| formula | functional | remark | mean cation coordination number | average bond length [Å] | formation energy [eV/atom] |
|---|---|---|---|---|---|
| amorphous Nb72Ta28 oxide | r2SCAN+rVV10 | a learned potential made the glass | 5.54 | 1.950 | -2.88 |